First-principles data

crystal & symmetry & functional & remark & energy of mixing from PtMo3Te8 and PtMo3Se8 in the Pmm2 structure [meV/atom] \\
\hline
PtMo₃Te₄Se₄ & Pm, No. 6 & rVV10 & doubtful: the cell and its end members may not have kept one structure & 3.035 \\